Simulation summary

* HfZrPb₂O₆ (space group R3m, #160): PBE (remark: doubtful) shortest distance from Pb to another atom 2.459 Å